r²SCAN run on cesium mercury scandium telluride CsHgScTe3 (Cmcm, #63) finished: shear modulus of elasticity = 14 GPa, E-modulus = 34 GPa
r²SCAN run on ReP4 (P-1) finished: shear modulus of elasticity = 118 GPa, E-modulus = 287 GPa
r2SCAN+rVV10 run on lanthanum ruthenium silicide LaRuSi3 (I4mm, #107) finished: shear modulus of elasticity = 67 GPa, E-modulus = 171 GPa
r²SCAN run on strontium magnesium tantalum oxide Sr3MgTa2O9 (P-3m1, #164) finished: shear modulus of elasticity = 95 GPa, E-modulus = 236 GPa
r²SCAN run on hafnium copper nitride Hf4CuN2 (P63/mmc, #194) finished: shear modulus of elasticity = 88 GPa, E-modulus = 226 GPa
r²SCAN run on HoGeSi (Cmcm) finished: shear modulus of elasticity = 54 GPa, E-modulus = 134 GPa
r²SCAN run on lanthanum molybdenum oxide La6MoO12 (R-3, #148) finished: shear modulus of elasticity = 54 GPa, E-modulus = 141 GPa
r2SCAN+rVV10 run on La5Bi3 intermetallic (P63/mcm, #193) finished: shear modulus of elasticity = 29 GPa, E-modulus = 73 GPa
GGA-PBEsol run on Hf12TiN7 (R-3) finished: shear modulus of elasticity = 75 GPa, E-modulus = 199 GPa
r²SCAN run on calcium nitride Ca3N2 (P-3m1, #164) finished: shear modulus of elasticity = 28 GPa, E-modulus = 73 GPa
r²SCAN run on Hf4TaRu5 intermetallic (P4/mmm, #123) finished: shear modulus of elasticity = 99 GPa, E-modulus = 257 GPa
r²SCAN run on Cu2S2SiTe2Zn (C2, #5) finished: shear modulus of elasticity = 30 GPa, E-modulus = 79 GPa